According to r²SCAN+rVV10//rev-vdW-DF2, MoOCl4* on Al-precovered Mo(321), 5.4 Al nm⁻² (supercell area of 1.11 nm²) (remark: the same calculation in rev-vdW-DF2 missed its lab check on clean surfaces; an adsorbed state may be short-lived; it may split as it lands) has an adsorption energy ΔE_ads (exothermic negative) of -5.61 eV and an adsorption energy relative to that on the clean surface (positive = destabilized) of 1.98 eV.